Calculated properties

Calculations on a free-standing (100) film of 6 cation layers cut from antipolar orthorhombic (Pbca) ZrO2 (indexed on a 10.1 × 5.3 × 5.1 Å cell, with 1 H2O taken up on each face per 27 Å² cell) with HSE06 on r2SCAN+rVV10 geometries (remark: not checked against measurements; sensitive to the arrangement of H; the k-mesh can miss a band edge) yield an electron affinity (from the bulk band edge, mean of both faces) of 2.34 eV.
With one-shot HSE06 on r2SCAN+rVV10 orbitals and geometries, we obtain for a free-standing (112) film of 8 cation layers cut from tetragonal (P42/nmc) HfO2 (indexed on a 3.6 × 3.6 × 5.2 Å cell, with 3 × (O added as a peroxide) on each face per 36 Å² cell) (remark: not checked against measurements; it may have no barrier to the lower form; only metastable; the k-mesh can miss a band edge) an electron affinity (from the bulk band edge, mean of both faces) of 3.06 eV.